First-principles data

Calculations on an ordered alloy with oxygen at a site fraction x = 1/8 on the nitrogen sublattice of TiN (titanium mononitride) [Fm-3m, no. 225] (neutral Ti8N7O cell of symmetry Fm-3m) with RPBE yield an average lattice constant a (per host unit cell) of 4.284 angstrom.

Calculations on an ordered alloy with yttrium at a site fraction x = 1/16 on the ruthenium sublattice of Ru (ruthenium metal) [P6_3/mmc, no. 194] (cell formula Ru15Y, SG P-6m2, charge 0) with GGA-PBEsol yield an average lattice constant a (per host unit cell) of 2.722 angstrom and a mean cell parameter c, normalised to the host cell of 4.331 angstrom.

Calculations on an ordered alloy with lithium at a site fraction x = 1/16 on the molybdenum sublattice of Mo (molybdenum) [Im-3m, no. 229] (Mo15Li (Pm-3m), neutral cell) with GGA-PBEsol yield an average lattice constant a (per host unit cell) of 3.118 angstrom.

With r²SCAN, we obtain for an ordered alloy with beryllium at a site fraction x = 1/16 on the copper sublattice of Cu (copper) [Fm-3m, no. 225] (neutral Cu15Be cell, space group Im-3m) an average lattice constant a (per host unit cell) of 3.554 angstrom.

With GGA-PBEsol, we obtain for an ordered alloy with indium at a site fraction x = 1/16 on the germanium sublattice of Ge (germanium) [Fd-3m, no. 227] (cell formula Ge15In, SG F-43m, charge 0) an average lattice constant a (per host unit cell) of 5.733 angstrom.

With RPBE, we obtain for an ordered alloy with Si on 1 of 8 N sites in AlN [P63mc] (wurtzite structure, neutral Al8N7Si cell of symmetry P3m1) (remark: may be of another magnetic state) an average lattice constant a (per host unit cell) of 3.245 angstrom and a mean cell parameter c, normalised to the host cell of 5.273 angstrom.